compound & symmetry & case & method & substitution energy [eV] \\
\hline
B2O6PtSr & R-3 & substitutional Al on the B site, 1 of 8 replaced & HSE06 & -0.23 \\
Sr2SnO4 & P42/ncm & Pt substituting for Sn, 1 in 4 & r2SCAN+rVV10 & 3.87 \\